DFT results

gaseous GaMe2(nBu), name: butyldimethylgallium / PBE0-D3(BJ)//ωB97X-D3(BJ) / vertical ionization energy 8.69 eV
gaseous HOBr, name: hypobromous acid / PBE0-D3(BJ)//ωB97X-D3(BJ) (remark: not checked against measurements) / vertical ionization energy 10.56 eV / adiabatic ionization energy 10.41 eV / vertical electron affinity 0.30 eV / adiabatic electron affinity (the anion is in loosely held pieces) 1.92 eV / anion vertical detachment energy (the anion is in loosely held pieces) 3.97 eV
gaseous VS2, name: vanadium disulfide / r2SCAN-D4//ωB97X-D3(BJ) (remark: not checked against measurements; the double hybrid and the other functionals disagree) / vertical ionization energy 8.64 eV
gaseous i-C3F7CN, name: heptafluoroisobutyronitrile / B2GP-PLYP-D3(BJ)//ωB97X-D3(BJ) / vertical ionization energy 13.71 eV
gaseous Mg(OH)(OiPr), name: hydroxo(isopropoxo)magnesium / CCSD(T)//ωB97X-D3(BJ) (remark: not checked against measurements) / vertical ionization energy 9.57 eV / adiabatic ionization energy 9.08 eV / adiabatic electron affinity 0.35 eV / anion vertical detachment energy 1.17 eV
gaseous BH(NH3), name: amminehydridoboron / ωB97M-V//ωB97X-D3(BJ) (remark: not checked against measurements; a ground state's spin is unsure) / vertical ionization energy 6.61 eV / adiabatic ionization energy 6.24 eV
gaseous TaCl4(NEtMe), name: tetrachloro(ethylmethylamido)tantalum / B2GP-PLYP-D3(BJ)//ωB97X-D3(BJ) (remark: not checked against measurements) / vertical ionization energy 9.71 eV / vertical electron affinity 1.55 eV / adiabatic electron affinity 1.84 eV / anion vertical detachment energy 2.19 eV
gaseous InMe(OH), name: hydroxo(methyl)indium / r2SCAN-D4//ωB97X-D3(BJ) (remark: not checked against measurements) / vertical ionization energy 7.64 eV / adiabatic ionization energy 6.76 eV / vertical electron affinity 1.16 eV / adiabatic electron affinity 1.54 eV / anion vertical detachment energy 1.85 eV
gaseous MoCpCl(CO), name: carbonylchloro(cyclopentadienyl)molybdenum / B2GP-PLYP-D3(BJ)//ωB97X-D3(BJ) (remark: not checked against measurements) / vertical ionization energy 7.32 eV / vertical electron affinity 1.42 eV / adiabatic electron affinity 1.73 eV / anion vertical detachment energy 2.03 eV
gaseous TiF4(OH2), name: aquatetrafluorotitanium / ωB97M-V//ωB97X-D3(BJ) (remark: not checked against measurements) / vertical ionization energy 13.71 eV / vertical electron affinity 0.39 eV / adiabatic electron affinity (the anion is in loosely held pieces) 1.76 eV / anion vertical detachment energy (the anion is in loosely held pieces) 3.31 eV
gaseous HfH(NMe2), name: (dimethylamido)hydridohafnium / PBE0-D3(BJ)//ωB97X-D3(BJ) (remark: not checked against measurements; the spin-orbit correction may lower a closed shell slightly too much) / vertical ionization energy 6.42 eV / adiabatic ionization energy 6.17 eV / vertical electron affinity 0.17 eV / adiabatic electron affinity 0.24 eV
gaseous PhPO3H2, name: phenylphosphonic acid / ωB97M-V//ωB97X-D3(BJ) / vertical ionization energy 9.53 eV